formula; space group; system; functional; remark; result
wurtzite AlN; -; Ge-for-Al substitution paired with a missing N atom (GeAl–VN), spin-1/2 center with charge -3, near-Cs symmetry; PBEsol on HSE06 geometries; -; "net unpaired spin on all aluminum atoms combined 0.29 electrons; net unpaired spin on all germanium atoms combined 0.34 electrons; net unpaired spin on all nitrogen atoms combined 0.37 electrons"
sapphire (Al2O3); -; C-for-Al substitution paired with a La-for-Al substitution (CAl–LaAl), charge state -2, total spin 1/2, approximate point group C1; r2SCAN on HSE06 geometries; -; "net unpaired spin on all aluminum atoms combined 0.04 electrons; net unpaired spin on all carbon atoms combined 0.72 electrons; net unpaired spin on all lanthanum atoms combined 0.01 electrons; net unpaired spin on all oxygen atoms combined 0.23 electrons"
ordered Hf0.5Zr0.5O2; Pc, No. 7; Al-for-Zr substitution paired with a N-for-O substitution (AlZr–NO), ferroelectric orthorhombic phase with alternating (001) planes of Hf and Zr, q = +3, S = 1/2, at the O site neighboring 1 Hf and 2 Zr at 2.11 Å on average, near-C1 symmetry; HSE06 hybrid DFT; -; "net unpaired spin on all aluminum atoms combined 0.02 electrons; net unpaired spin on all hafnium atoms combined 0.02 electrons; net unpaired spin on all nitrogen atoms combined 0.58 electrons; net unpaired spin on all oxygen atoms combined 0.38 electrons; net unpaired spin on all zirconium atoms combined 0.00 electrons"
hafnon (HfSiO4); -; Al-for-Si substitution paired with interstitial H (Al_Si–H_i), charge state +1, total spin 1/2, approximate point group C1; r2SCAN on HSE06 geometries; -; "net unpaired spin on all aluminum atoms combined -0.01 electrons; net unpaired spin on all hydrogen atoms combined 0.00 electrons; net unpaired spin on all hafnium atoms combined -0.03 electrons; net unpaired spin on all oxygen atoms combined 1.04 electrons; net unpaired spin on all silicon atoms combined -0.01 electrons"
monoclinic ZrO2; -; Al-for-Zr substitution paired with a C-for-O substitution (AlZr–CO), q = 0, S = 1/2, 3-fold coordinated O site with a mean Zr–O distance of 2.09 Å, approximate C1 symmetry; DD-PBE0 on HSE06 geometries; this charge is never the stable one; "net unpaired spin on all aluminum atoms combined 0.01 electrons; net unpaired spin on all carbon atoms combined 0.72 electrons; net unpaired spin on all oxygen atoms combined 0.21 electrons; net unpaired spin on all zirconium atoms combined 0.06 electrons"